Calculated properties

GaAlB3N5 [R3m], at 10 GPa | DD-r2SCANH+SOC | calculated direct gap E_g,dir: 5.624 eV
In4SSe [C2/m] | SCAN+rVV10 | atomic volume: 26 A^3/atom
Mg2Pb2SSe3 [P3m1] | MGGAC | effective mass of electrons: 0.49 mₑ
TiAl3-type Pd3In [I4/mmm], +1.5% uniaxial strain along [110] | optB88-vdW | calculated VBM–CBM gap: 0.0 eV
NbSO [Pm] | HSE06+D3(BJ) | atomic volume: 16 A^3/atom
Mg2Cd3S3Se2 [R3m] | HSE06 | lowest ω_opt(Γ) (< 0 if imaginary): 28.91 cm-1
GaBNAs [P-6m2] | PET-OMAD-S+D3(BJ) (machine-learned potential) (remark: doubtful: it relaxed to a cell whose proportions differ from the given one's by over 8%) | atomic volume: 15 A^3/atom
Sc2Ni4BCSi2 [Amm2] | PBEsol | lowest ω_opt(Γ) (< 0 if imaginary): 126.1 cm-1
Nb3IrNi2 [P4/mmm] | PBEsol | atomic volume: 14 A^3/atom
Mg6Si2N [Fm-3m] | r²SCAN | electronic density of states near the Fermi level (within about 0.2 eV): 0.415 states/eV per atom
Cs4K2Rb2Se3S [Fmm2] | GAM | ΔH_mix relative to Cs2KRbS2 (P-4m2) and Cs2KRbSe2 (P-4m2): 2.171 meV/atom
Al4BP5 [R3m] | optB86b-vdW (remark: doubtful: it includes the strain energy of another functional's geometry) | formation energy from the elements: -0.4 eV atom⁻¹
Mo3S2Se2Te2 [P3m1] | HSE06 (remark: doubtful: it includes the strain energy of another functional's geometry) | formation energy from the elements: -0.4 eV atom⁻¹
In3GaSe2S2 [Cm] | r2SCAN+rVV10 (remark: doubtful: it includes the strain energy of another functional's geometry) | formation energy from the elements: -0.7 eV atom⁻¹
CaZn5O6 [C222] | PET-OMAD-S (machine-learned potential) | K_0: 129 GPa
TaNbW2 [Fm-3m] | SevenNet-0 (machine-learned potential) | speed of sound (longitudinal, polycrystalline): 4.333 km/s | isotropic aggregate V_S: 1.381 km/s | θ_D from elastic constants: 181.7 K
KSrBiBr6 [P312] | PET-OMAD-S (machine-learned potential) | atomic volume: 38 A^3/atom
AuAsO2 [P21/m], (001) biaxial strain, ε = -1.6% | HSE06 | calculated VBM–CBM gap: 2.4 eV
MgZn2P2 [P-3m1] | SevenNet-l3i5 (machine-learned potential) | formation energy from the elements: -0.4 eV atom⁻¹
V5Mo2 [I4/mmm] | r²SCAN (remark: without LO-TO splitting) | highest Γ-point phonon frequency: 290 cm-1
HfPtZn2 [F-43m] | HSE06 (remark: without LO-TO splitting) | highest Γ-point phonon frequency: 178 cm-1
Sn2Ge2SSe3 [R3m], -1.5% uniaxial deformation along [11-20] | r²SCAN | lowest ω_opt(Γ) (< 0 if imaginary): 37.06 cm-1
SrSn2N2 [R-3m], lattice parameters set to CaSn2N2 values | HSE06+D3(BJ) | calculated direct gap E_g,dir: 1.742 eV
Sc2SnTe [R3m] | HISS | electronic density of states near the Fermi level (within about 0.2 eV): 0.119 states/eV per atom
HfMoSi [Fmmm] | r²SCAN | D_calc: 10.39 g/cm3 | average nearest-neighbor distance: 2.612 Å | unit-cell edge length a: 5.105 Å | cell length b: 8.438 Å | unit-cell edge length c: 8.979 Å | mean Hf-site bond distance (CN = 15): 3.025 Å
GaScIn2N4 [Cm], +2% biaxial (100) strain at constant perpendicular cell length | r²SCAN | E_strain: 13.45 meV/atom | avg. in-plane stress (+ = tension): 8.863 GPa
CdI2-type HfSe2 | r2SCAN0 | calculated VBM–CBM gap: 2.1 eV [observed: band gap = 1.13 eV (CdI2 type, indirect, optical absorption)]
TaPd2Al [P4/mmm], +2% biaxial (001) strain at constant perpendicular cell length | r²SCAN | electronic density of states near the Fermi level (within about 0.2 eV): 0.611 states/eV per atom | average v_F: 5.452 10⁵ m/s | E_strain: 15.05 meV/atom | avg. in-plane stress (+ = tension): 7.639 GPa
InGa3As2Sb2 [Amm2], P = 8 GPa | B3LYP+SOC (remark: doubtful: the k-mesh, or the interpolation on it, may be too coarse) | calculated VBM–CBM gap: 0.6 eV
Ba3MgO [Pm-3m], (001) biaxial strain, ε = +2% | SOGGA | lowest ω_opt(Γ) (< 0 if imaginary): -46.90 cm-1
Na2BaSrSb2 [P-4m2] | HISS | lowest ω_opt(Γ) (< 0 if imaginary): 53.60 cm-1
Pd2CuAl [Cmmm] | LDA (VWN) | calculated VBM–CBM gap: 0.0 eV